Calculated properties

[PBEsol] rhombohedral NaCl (R3m), fixed AgCl cell: CBM effective mass = 0.45 m_e
[rev-vdW-DF2] cubic NO2 (Im-3): CBM effective mass = 4.34 m_e
[optB86b-vdW] 3R-CuInO2, [1-100]–[11-20] shear strain: +4.5%: CBM effective mass = 0.49 m_e
[LDA] tetragonal ZrSnSi2O8 (I-4), (001)-plane biaxial strain: +1.5%: CBM effective mass = 0.48 m_e
[rVV10] monoclinic C2H8FN4O4P (Cc), ε_[001] = -1%, uniaxial (remark: doubtful): CBM effective mass = 3.33 m_e
[PBEsol] Sr3Sb2O8 (R-3m), -2% biaxial strain in the (0001) plane: CBM effective mass = 0.35 m_e
[PBEsol] monoclinic Ba2BiTaO6 (C2/m): CBM effective mass = 0.47 m_e
[mBJ] orthorhombic Li2SnO3 (Cmc21): CBM effective mass = 0.65 m_e
[rVV10] orthorhombic AtIBr2 (Cmc21): CBM effective mass = 0.18 m_e
[LDA] triclinic C20H20S2 (P-1): CBM effective mass = 2.79 m_e
[PBEsol] tetragonal MgCu2SiS4 (I-42m): CBM effective mass = 0.23 m_e
[GLLB-SC] CdCN2 (R-3m) (remark: doubtful): CBM effective mass = 0.74 m_e
[r2SCAN] monoclinic RbBi2NbSe6 (C2/m): CBM effective mass = 0.66 m_e
[LDA] C12O12Ru4S4 (I-43m): CBM effective mass = 2.74 m_e
[r2SCAN] trigonal Mg2Be4Se3Te3 (P3m1): CBM effective mass = 0.38 m_e
[MS2] trigonal Sr2MgSe3 (P-3m1): CBM effective mass = 0.41 m_e